Computed values

r²SCAN+rVV10 predicts that C2H6N6 (space group P21/c) has an n-type DOS effective mass of 18 mₑ, an effective density of states at the conduction band edge at 300 K of 1.9e+21 cm^-3, an E_CB2 − E_CB1 of 0.00 eV, a hole mass of 10 mₑ, a hole DOS mass mdh of 15 mₑ and an effective DOS Nv (T = 300 K) of 1.5e+21 cm^-3. r²SCAN+rVV10 predicts that Tl5Br4Cl (space group Immm) has an n-type DOS effective mass of 0.76 mₑ, an effective density of states at the conduction band edge at 300 K of 1.7e+19 cm^-3, an E_CB2 − E_CB1 of 0.33 eV, a hole mass of 0.44 mₑ, a hole DOS mass mdh of 1.1 mₑ and an effective DOS Nv (T = 300 K) of 2.7e+19 cm^-3. r²SCAN+rVV10 predicts that C42H18F8O4 (space group P-1) has an n-type DOS effective mass of 5.3 mₑ, an effective density of states at the conduction band edge at 300 K of 3e+20 cm^-3, an E_CB2 − E_CB1 of 0.07 eV, a hole DOS mass mdh of 17 mₑ, an effective DOS Nv (T = 300 K) of 1.7e+21 cm^-3 and an energy offset between the first and second valence bands of 0.51 eV. r²SCAN gives Cs3GaO3 (space group C2/m) an n-type DOS effective mass of 0.45 mₑ, an effective density of states at the conduction band edge at 300 K of 7.5e+18 cm^-3, an E_CB2 − E_CB1 of 0.87 eV, a hole mass of 13 mₑ, a hole DOS mass mdh of 10 mₑ and an effective DOS Nv (T = 300 K) of 8.5e+20 cm^-3. r²SCAN gives PbSO3 (space group P21/m) an n-type DOS effective mass of 0.97 mₑ, an effective density of states at the conduction band edge at 300 K of 2.4e+19 cm^-3, an E_CB2 − E_CB1 of 0.05 eV, a hole mass of 1.9 mₑ, a hole DOS mass mdh of 2.5 mₑ and an effective DOS Nv (T = 300 K) of 1e+20 cm^-3. r²SCAN+rVV10 predicts that C14H12O8SZn (space group P2/c) has an n-type DOS effective mass of 8.0 mₑ, an effective density of states at the conduction band edge at 300 K of 5.7e+20 cm^-3, an E_CB2 − E_CB1 of 0.00 eV, a hole mass of 6.0 mₑ, a hole DOS mass mdh of 9.4 mₑ and an effective DOS Nv (T = 300 K) of 7.3e+20 cm^-3. r²SCAN+rVV10 gives C20H14F4O4 (space group P-1) an n-type DOS effective mass of 7.1 mₑ, an effective density of states at the conduction band edge at 300 K of 4.8e+20 cm^-3, an E_CB2 − E_CB1 of 2.11 eV, a hole mass of 4.2 mₑ, a hole DOS mass mdh of 6.3 mₑ and an effective DOS Nv (T = 300 K) of 4e+20 cm^-3. r²SCAN predicts that CaSnO3 (space group R-3c) has an n-type DOS effective mass of 0.40 mₑ, an effective density of states at the conduction band edge at 300 K of 6.4e+18 cm^-3, an E_CB2 − E_CB1 of 3.02 eV, a hole mass of 2.3 mₑ, a hole DOS mass mdh of 5.7 mₑ and an effective DOS Nv (T = 300 K) of 3.4e+20 cm^-3. r²SCAN+U gives Sr2NiCmO6 (space group Fm-3m) an n-type DOS effective mass of 1.3 mₑ, an effective density of states at the conduction band edge at 300 K of 3.9e+19 cm^-3, an energy separation to the next conduction band of the same spin of 1.98 eV, a spin splitting between the conduction band edges of 2.41 eV, a hole mass of 0.29 mₑ and a hole DOS mass mdh of 0.91 mₑ. r²SCAN+rVV10 predicts that BaAg2SiTe2Se2 (space group C2) has an n-type DOS effective mass of 0.43 mₑ, an effective density of states at the conduction band edge at 300 K of 7.1e+18 cm^-3, an E_CB2 − E_CB1 of 1.51 eV, a hole mass of 0.32 mₑ, a hole DOS mass mdh of 0.33 mₑ and an effective DOS Nv (T = 300 K) of 4.8e+18 cm^-3. r²SCAN+U+rVV10 gives KLiMnBr6 (space group P312) an n-type DOS effective mass of 7.9 mₑ, an effective density of states at the conduction band edge at 300 K of 5.6e+20 cm^-3, an energy separation to the next conduction band of the same spin of 0.04 eV, a spin splitting between the conduction band edges of 2.30 eV, a hole mass of 4.5 mₑ and a hole DOS mass mdh of 6.9 mₑ. r²SCAN+U+rVV10 gives Na2MnI2Cl2 (space group C2/m) an n-type DOS effective mass of 5.4 mₑ, an effective density of states at the conduction band edge at 300 K of 3.1e+20 cm^-3, an energy separation to the next conduction band of the same spin of 0.16 eV, a hole mass of 1.3 mₑ, a hole DOS mass mdh of 3.3 mₑ and an effective DOS Nv (T = 300 K) of 1.5e+20 cm^-3. r²SCAN+rVV10 gives Sn2GeS4 (space group Cm) an n-type DOS effective mass of 1.2 mₑ, an effective density of states at the conduction band edge at 300 K of 3.3e+19 cm^-3, an E_CB2 − E_CB1 of 0.49 eV, a hole mass of 0.27 mₑ, a hole DOS mass mdh of 0.41 mₑ and an effective DOS Nv (T = 300 K) of 6.5e+18 cm^-3. r²SCAN+rVV10 gives Tl2TcCl6 (space group Fm-3m) an n-type DOS effective mass of 1.9 mₑ, an effective density of states at the conduction band edge at 300 K of 6.5e+19 cm^-3, an energy separation to the next conduction band of the same spin of 0.11 eV, a hole mass of 2.5 mₑ, a hole DOS mass mdh of 3.9 mₑ and an effective DOS Nv (T = 300 K) of 2e+20 cm^-3. r²SCAN+rVV10 gives Rb2PrTmS4 (space group P2/m) an n-type DOS effective mass of 0.98 mₑ, an effective density of states at the conduction band edge at 300 K of 2.4e+19 cm^-3, an E_CB2 − E_CB1 of 0.03 eV, a hole mass of 0.91 mₑ, a hole DOS mass mdh of 1.6 mₑ and an effective DOS Nv (T = 300 K) of 5.2e+19 cm^-3. r²SCAN+rVV10 gives Tl3Tm3PaS8 (space group R-3m) an n-type DOS effective mass of 2.6 mₑ, an effective density of states at the conduction band edge at 300 K of 1e+20 cm^-3, an energy separation to the next conduction band of the same spin of 0.01 eV, a hole mass of 35 mₑ, a hole DOS mass mdh of 13 mₑ and an effective DOS Nv (T = 300 K) of 1.1e+21 cm^-3.